Computed values

Within LDA+SOC, Tl2Ga2Se3Te [R3m] is found to have a heat of formation of -0.3 eV atom⁻¹. Within r²SCAN, SrPd$_{2}$Pt$_{2}$Ag [Imm2] is found to have a volume per atom of 18 Å^3/atom.